DFT results

Task: estimate the r2SCAN result for KLiNpF6 [P-31c, #163].
Answer: enthalpy of formation -3.58 eV atom⁻¹

Q: What does r2SCAN give for PtInTe [Pca2_1, #29]?
A: The enthalpy of formation is -0.44 eV atom⁻¹.

Q: What does r2SCAN give for Mg2Co2Ga [Immm]?
A: The enthalpy of formation is -0.01 eV atom⁻¹.

Task: estimate the r²SCAN+U result for MgFeTiO4 [P4_122, #91].
Answer: enthalpy of formation -2.73 eV atom⁻¹

Q: What does r²SCAN+rVV10 give for La3AsTe2 [P-3m1, #164]?
A: The enthalpy of formation is -1.88 eV atom⁻¹.

Task: estimate the r²SCAN+U result for GdMo16O44 [P1, #1].
Answer: enthalpy of formation -2.04 eV atom⁻¹

Q: What does r2SCAN give for La2Fe2Al [P4/mbm, #127]?
A: The enthalpy of formation is 0.04 eV atom⁻¹.

Q: What does r2SCAN give for Pd3Cu [P6_3/mmc, #194]?
A: The enthalpy of formation is -0.04 eV atom⁻¹.